DFT results

Crystal & Space group & Case & Method & Remark & Result \\
\hline
O-deficient, Eu-doped monoclinic ZrO$_2$ (P21/c), 12.5% of cation sites holding Eu and 3.12% of O sites empty for charge neutrality & - & zero pressure, one Zr$_{28}$Eu$_4$O$_{62}$ SQS & r2SCAN+rVV10 & - & effective coordination number of Eu 6.7; mean bond length of Eu 2.324 Å; effective coordination number of Zr 6.5; mean bond length of Zr 2.137 Å; effective coordination number of O 3.3; mean bond length of O 2.151 Å \\
intact Si-O bond near the interface of nitrided SiO$_2$ on Si(001) & - & 0.9 Å into the amorphous SiO2 from interface 1, total charge 0, reaction: among the atoms of Si-O + H2O, a step that breaks O-H and forms Si-O and O-H & HSE06 + transition-state theory with a kT/h prefactor & one path at one site in one model; a more direct path may be much lower; a higher saddle may be missing; the reactants have a lower arrangement; not checked against measurements & log10 of the zero-point-corrected forward rate per second (at 125 °C) -13.9; log10 of the zero-point-corrected forward rate per second (at 400 °C) -2.7 \\
α-tin monoxide & P4/nmm & vacancy-H pair (Vac$_{\mathrm{Sn}}$–H$_{\mathrm{i}}$), charge -1, C1 but nearly Cs symmetry, local vibrational mode: the 3rd highest of 3, a bend or wag of H across its bond to O & r2SCAN & - & share of the mode's kinetic energy (on the defect's H) 0.89; share of the mode's kinetic energy (on an O 0.97 Å from the defect's H) 0.07; angle of the motion from the c axis (for the defect's H) 89 degrees \\
3-layer MoS$_2$ with AbA CaC AcA stacking & - & site order: bottom to top, uppercase = anion & rev-vdW-DF2 & not checked against measurements; this method probably binds layers somewhat too strongly & interlayer binding energy (per interface) 22.67 meV/Å² \\
aqueous cleavage of the Si-N bond of Si(OPO(OH)2)(OH)2-NHSiH3 (a cluster model of nitride in phosphoric acid) by OH⁻ with N(CH3)4⁺ & - & microsolvated by 3 additional H2O, c(preassociated etchant) = 1 mol/L, associative path & B3LYP-D4/C-PCM & this method missed its lab check; ωB97M-V's Si-N barriers are far below those from measured etch rates & Gibbs energy rise at 25 °C (between the two points that set ωB97M-V's barrier) 69.1 kJ/mol \\
reaction in which HF, acting with H$_3$PO$_4$, splits the Si–O bond of Si(CH$_3$)(OH)$_2$–OSi(OH)$_3$ (a cluster model of a low-dielectric-constant organosilicate) in water & - & microsolvated by 3 additional H2O, c(preassociated etchant) = 1 mol/L, associative path & LC-ωPBE-D3(BJ)/SMD//B3LYP-D4 & this method missed its lab check; in ωB97M-V/SMD it lies below a neighboring minimum, so is no barrier from that side & Gibbs energy of the second transition state relative to the separated reactants (Si-O breaks and H transfer, 25 °C) 54.8 kJ/mol \\
antipolar orthorhombic (Pbca) HfO2 with Ca on 3.12% of the cation sites and Mo on 3.12% of the cation sites & - & stress-free, one quasi-random Hf30CaMoO64 cell & LDA & not checked against measurements & energy relative to the polar Pca21 phase -19.7 meV per formula unit \\
the aqueous cleavage of the Si-O bond of Si(OH)3-OAl(OH)3⁻ (a cluster model of a silicate of Al) by water (helped by H3PO4) & - & 3 further explicit waters, etchant at 1 mol/L, associative path & LC-ωPBE-D3(BJ)/SMD//B3LYP-D4 & this method missed its lab check; the metal has fewer neighbors than in many solids, so may react far more easily than its film; the metal may hold too few waters; forms with a further bridge, which can be much lower, were left out & log10 of the Eyring rate per bond in s⁻¹ (25 °C, 1 mol/L of etchant) 0.3 \\
reaction ScCp2Cl* + Si* → ScCp2* + SiCl* on Sc/Si-terminated ScSi(010) (axes c < a < b) & - & - & harmonic transition-state theory on rev-vdW-DF2 & this method missed its lab check on barriers; no saddle, and the path may rise further & log10 of the forward rate constant in s⁻¹ (200 °C, per site at unit coverages) -13.5; log10 of the forward rate constant in s⁻¹ (300 °C, per site at unit coverages) -8.9; log10 of the forward rate constant in s⁻¹ (400 °C, per site at unit coverages) -5.7 \\
In-Ga-Zn oxide (amorphous, 1:1:4 metal atomic ratio) & - & O atom (bonded to 1 Ga and 3 Zn; 3.43 Å from the defect) at an O vacancy with one H 4.2 Å away (charge -1; as H on metal; the missing O was bonded to 4 Zn; the metals nearest to the vacant site are Zn at 1.5 Å, Zn at 1.7 Å, In at 2.1 Å, Zn at 2.7 Å and Zn at 3.3 Å) & r2SCAN & such values missed their lab check; a learned potential made the glass; it may ionize in a larger cell; metals trap two of the electrons, and in HSE06 such forms are almost never as stable as charge +1 & quadrupole coupling C_Q of ¹⁷O -2.21 MHz; field-gradient asymmetry η 0.56 \\
amorphous SiO2 with 4.1 OH per nm² & - & band of the Hf-N stretch of N bonded to two C and Hf (mixed with the rock of CH3 bonded to C; the higher in wavenumber of 2 such; one mode per cell) at the reacting site before the step O-H* + (O)2Hf(NEtMe)2* → (O)3Hf(NEtMe)* + HNEtMe (earlier: Hf(NEtMe)4 binds at O-H and loses NEtMe as HNEtMe, then the grafted group loses NEtMe as HNEtMe to another O-H), 1.5 nm² cell & rev-vdW-DF2 & not checked against measurements; one small patch, and a learned potential made the glass & infrared intensity (per cell, field normal to the surface) 0.0 km/mol \\
cubic yttrium oxide & - & Zr-H pair (Zr$_{\mathrm{Y}}$–H$_{\mathrm{i}}$), charge -1, spin 1/2, on the Y site with 6 O at a mean 2.28 Å, about C1 symmetry, nucleus: O with 1 Zr at 2.17 Å and 3 Y at 2.25 to 2.32 Å, 2.17 Å from the atom with the most spin & DD-PBE0 on HSE06 geometries & - & isotropic ¹⁷O hyperfine coupling a -7.07 MHz; axial ¹⁷O hyperfine coupling b (A∥ = a + 2b) -3.39 MHz; quadrupole coupling eQVzz/h of ¹⁷O -0.81 MHz; net spin on the atom (in its Voronoi cell) 0.057 electrons \\
amorphous Ga-Zn oxide (Ga:Zn = 2:1) & - & O atom (bonded to 3 Ga; 3.81 Å from the defect) at interstitial H (charge -1; as H on metal; nearest metals Zn at 1.7 Å, Ga at 1.7 Å, Ga at 3.2 Å, Ga at 3.3 Å and Ga at 3.4 Å) & r2SCAN & such values missed their lab check; a learned potential made the glass; usually not the lowest form at this charge; includes a lasting rearrangement of the glass & quadrupole coupling C_Q of ¹⁷O 6.74 MHz; field-gradient asymmetry η 0.49 \\
hydroxylated wurtzite ZnO(0001), with 5.6 bridging OH per nm² & - & C atom (bonded to 2 H, C and Zn) of intact adsorbed ZnEt2, coverage 0.92 per nm² & PBEsol ΔSCF on r2SCAN+rVV10 geometries & its lab check passed, but had no case like this; the slab has an unscreened polarization field; the slab's own field lowers the top's lines by roughly 0.2 eV against the substrate's; at best metastable, as a reacted form is lower; a bond of the surface opens & core-level C 1s binding energy (from the vacuum level of the adsorbate-free surface, calibrated to one measured line) 287.32 eV \\
silicon carbodiimide nitride & Aea2 & Fe replacing C (FeC) & DD-RSH-CAM & less sure for a partly filled d or f shell; this method missed its lab check & transition level above valence band (+1/0) 2.29 eV; transition level below conduction band (+1/0) 5.17 eV; transition level above valence band (0/-1) 3.70 eV; transition level below conduction band (0/-1) 3.76 eV \\
H interstitial in amorphous Sn-Zn-O (Sn:Zn = 1:1) & - & 4 sites averaged, 1 Sn around the site & HSE06 & a learned potential made the glass; not checked against measurements; in r2SCAN it would probably ionise first at some sites & lowest single-hop barrier (charge -1, H moves among the metals) 1.34 eV \\
a shorted capacitor of polar (Pca21) Hf0.5Zr0.5O2 (001) between W(110) electrodes & - & 8 cation planes thick, ordered alloy, bcc W strained to fit the film, abrupt single-domain model, polarization counted from cubic fluorite, with Y in place of all the outermost cations and 1/2 O removed for each outermost cation at its top interface, at the bottom electrode & LDA on r2SCAN+rVV10 geometries & the same calculation in r2SCAN+rVV10 missed its lab check; includes any change in the interface's bonding & change in the electron barrier on polarization switching (pointing away from the electrode minus toward it) -0.55 eV \\
indium zinc oxide (amorphous, 1 In per 5 Zn) & - & In atom (bonded to 5 O; 3.99 Å from the defect) at interstitial H (charge -1; as H on metal; nearest metals Zn at 1.7 Å, Zn at 1.7 Å, Zn at 2.6 Å, In at 2.6 Å and In at 3.3 Å) & r2SCAN & such values missed their lab check, which had only other elements; a learned potential made the glass; usually not the lowest form at this charge & quadrupole coupling C_Q of ¹¹⁵In 181 MHz; field-gradient asymmetry η 0.32 \\
Ti occupying the Si site at the Σ9 (221)[1-10] symmetric tilt grain boundary of fluorite-type CoSi$_2$ & - & most stable solute configuration, Γ = 1/1.27 atoms/nm² & r2SCAN & - & shortest Ti-Si distance from the solute 2.46 Å; shortest Ti-Co distance from the solute 2.60 Å; Bader charge of the Ti solute 1.34 e; Voronoi volume of the Ti solute 12.6 Å³ \\
indium gallium oxide (amorphous, 1 In per 5 Ga) & - & In atom (neighbours O at 2.11, 2.14, 2.17, 2.17, 2.20 and 2.35 Å; nearest metal Ga at 3.17 Å), undefected host, quenched structure no. 8 & r2SCAN ΔSCF & not checked against measurements; a learned potential made the glass & core-level In 3d binding-energy shift (relative to its element's mean in the defect-free film) -0.26 eV \\
H interstitial near the amorphous ZrO$_2$/amorphous Al$_2$O$_3$ interface & - & amorphous ZrO$_2$ layer, 5.8 Å away from interface 2, bonded to 1 oxygen when the charge is +1 and to 2 zirconium when it is -1 & TASK & one site in one model; a metastable level in HSE06; the H stays a proton, with its electrons on the stack's own atoms; the same calculation in HSE06 missed its lab check & transition level above valence band of amorphous ZrO2 (0/-1) 2.07 eV \\
amorphous InGaZnO$_4$ surface at a coverage of 6.9 OH per nm² & - & O atom (in a molecule with no bond to the surface; bonded to C; one of 6 alike) of intact adsorbed Mo(CO)6, at a coverage of 0.86/nm² & PBEsol ΔSCF on r2SCAN+rVV10 geometries & its lab check passed, but had no case like this; one small patch, and a learned potential made the glass; the surface is metastable, as it has a lower form & core-level O 1s binding energy (from the vacuum level of the adsorbate-free surface, calibrated to one measured line) 538.64 eV; core-level O 1s binding-energy shift (relative to the substrate's own line) 3.99 eV \\
hydroxyl-terminated alpha-Al$_2$O$_3$(1-102) with 4.1 terminal and 4.1 bridging OH groups per square nanometer & - & surface Al atom (bonded to 5 O, and to N of the adsorbate; 1.6 Å below the adsorbate-free surface's top heavy atom) beside intact adsorbed aniline, at a coverage of 0.82/nm² & r2SCAN+rVV10 & - & shortest bond length Al-O 1.78 Å; longest bond length Al-O 2.00 Å; bond length Al-N (to the adsorbate) 2.03 Å \\
unsupported (110) nanosheet comprising 6 cationic layers of t-Hf$_{0.5}$Zr$_{0.5}$O$_2$ (P42/nmc) & - & hkl referred to a 3.6×3.6×5.2 Å cell, Hf/Zr alternating planes, each face with 1 × (2 N for 3 O) per 26 Å² & one-shot HSE06 on r2SCAN+rVV10 orbitals and geometries & this method missed its lab check; it may have no barrier to the lower form; only metastable; the k-mesh can miss a band edge & ionisation energy (from the bulk band edge, face with the higher vacuum level) 9.10 eV; ionisation energy (from the bulk band edge, face with the lower vacuum level) 7.46 eV \\
the aqueous cleavage of the Al-N bond of Al(OH)2(H2O)-NHAl(OH)2(H2O) (a cluster model of AlN) by HF2⁻ & - & 3 further explicit waters, etchant at 1 mol/L, a path on which the metal first binds the new group & LC-ωPBE-D3(BJ)/SMD//B3LYP-D4 & this method missed its lab check; includes the metal's uptake of water; the metal may hold too few waters; forms with a further bridge, which can be much lower, were left out & Gibbs energy of the first transition state relative to the separated reactants (Al-F forms, 25 °C) 20.0 kJ/mol; Gibbs energy of the first intermediate relative to the separated reactants (with the bond whole and a new group other than water on the metal, 25 °C) -31.1 kJ/mol; Gibbs energy of the second transition state relative to the separated reactants (Al-F forms, 25 °C) -10.9 kJ/mol \\
bare rutile SnO2(110) & - & ordered monolayer of the amine C10H6F17N (R-NH2 → RNH2*, R = 1H,1H,2H,2H-perfluorodecyl), 2.33 molecules per nm², 1 per cell & r2SCAN+rVV10 on rev-vdW-DF2 geometries & not checked against measurements; sensitive to the slab's thickness & reaction energy per molecule (from the uncoated surface and the gas, negative if favourable) -2.95 eV \\
free-standing rutile (P42/mnm) TiO$_2$(110) slab with 6 cation layers & - & (2×1) slab cell, clean, 1 Zn-for-Ti substitution and 1 V_O per 38 Å² surface unit cell, dopants in the surface cation plane & r2SCAN+rVV10 & not checked against measurements & solution energy (taking up wurtzite ZnO and giving off rutile TiO2) 1.250 eV per Zn; change on doping in the vacuum-level step (face near the dopants minus far face) -0.37 eV \\
Pca2₁ HfO$_2$ with 6.25% Gd on cation sites and 3.12% F on anion sites & - & no applied stress, one quasirandom Hf$_{30}$Gd$_2$O$_{62}$F$_2$ supercell, single-domain homogeneous reversal, Pbcm-mediated, O crossing from one side of the cation planes to the other & r2SCAN+rVV10 & this method missed its lab check; real films switch at far lower fields & intrinsic coercive field from the path's steepest slope (forward) 18.6 MV/cm; intrinsic coercive field from the path's steepest slope (backward) 17.9 MV/cm \\
indium zinc oxide (amorphous, 1 In per 3 Zn) & - & O atom (bonded to 2 In and 2 Zn; 3.63 Å from the defect) at an O vacancy (charge +2; the missing O was bonded to 3 In and 1 Zn; nearest metals In at 2.0 Å, Zn at 2.3 Å, In at 2.4 Å, In at 2.7 Å and In at 3.5 Å) & r2SCAN & not checked against measurements; a learned potential made the glass; includes a lasting rearrangement of the glass; without the cell's charged background, about 0.2 eV higher per unit of positive charge; with the core hole its sign may differ & initial-state O 1s binding-energy shift (relative to its element's mean in the defect-free film) -0.14 eV; initial-state O 1s binding-energy shift (relative to the same atom without the defect) 0.01 eV \\
In-Ga-Zn oxide (amorphous, 2:1:3 metal atomic ratio) & - & O atom (bonded to 1 In and 3 Zn; 3.27 Å from the defect) at an O vacancy holding one H (charge -1; as H on metal; the missing O was bonded to 1 In and 3 Zn; nearest metals In at 1.6 Å, Zn at 2.0 Å, Zn at 2.0 Å, Zn at 2.2 Å and Zn at 3.1 Å) & LAK on r2SCAN geometries & such values missed their lab check; a learned potential made the glass; it may ionize in a larger cell; metals trap two of the electrons, and in HSE06 such forms are almost never as stable as charge +1 & quadrupole coupling C_Q of ¹⁷O 2.80 MHz \\
monoclinic zirconia & - & Pd replacing Zr (PdZr), charge +1, spin 1/2, about C1 symmetry, nucleus: O with 3 Zr at 2.05 to 2.21 Å, 2.76 Å from the atom with the most spin & HSE06 & a lower, rearranged state exists & isotropic ¹⁷O hyperfine coupling a -8.60 MHz; axial ¹⁷O hyperfine coupling b (A∥ = a + 2b) -7.78 MHz; net spin on the atom (in its Voronoi cell) 0.044 electrons; net s spin on the atom (in its PAW sphere) 0.001 electrons; net p spin on the atom (in its PAW sphere) 0.040 electrons \\
4H-silicon carbide & - & Hg replacing Si (HgSi), 4H polytype, charge +1, spin 3/2, on the hexagonal site of Si, about C3v symmetry, nucleus: C with 4 Si at 1.88 to 1.89 Å, 2.87 Å from the atom with the most spin, mean of 6 alike & DD-PBE0 on HSE06 geometries & - & isotropic ¹³C hyperfine coupling a 3.49 MHz; axial ¹³C hyperfine coupling b (A∥ = a + 2b) 2.16 MHz; net spin on the atom (in its Voronoi cell) 0.058 electrons \\